Simulation summary

| compound | space group | method | remark | lowest optical-branch frequency at the BZ center (negative for an imaginary mode) [cm-1] |
|---|---|---|---|---|
| SrPt2InSb | P21/m | PBEsol | - | 34.65 |
| TaZr3S8 | R-3m | rVV10 | - | 53.84 |
| GaAgSc2 | P4/mmm | PBEsol | - | 107.6 |
| Ag2Pt5Mg | I4/mmm | EAM (force field) | - | 66.15 |
| BiIn3Ba | I4mm | PET-OMAD-S (machine-learned potential) | - | 19.94 |
| Cu2PtCo | P4mm | MACE-MPA-0 (machine-learned potential) | - | 100.1 |
| Cd4HgSSe4 | Imm2 | Stillinger-Weber (force field) | - | 48.36 |
| CsNaZnS2 | C2/c | LDA | - | 30.94 |
| Co7Ge3 | C2/m | PBEsol | - | 89.67 |
| Au8Rh | I4/mmm | PBEsol | - | 73.21 |
| MgYPt2Si2 | P-3m1 | PBEsol | - | 82.54 |
| NiPtCo3Fe5 | P4mm | EAM (force field) | doubtful: it relaxed to a cell whose proportions differ from the given one's by over 8% | 73.78 |
| CuScSrTe3 | P21/m | PBEsol | - | 35.04 |
| Ir3PtAl4 | P4/mmm | PET-MAD-S 1.6 (machine-learned potential) | - | 55.52 |
| Sc2CoGa | Fm-3m | MACE-MPA-0 (machine-learned potential) | not the ground state | 44.25 |
| Pt6Ga8Si | R-3 | PET-MAD-S 1.6 (machine-learned potential) | - | 58.15 |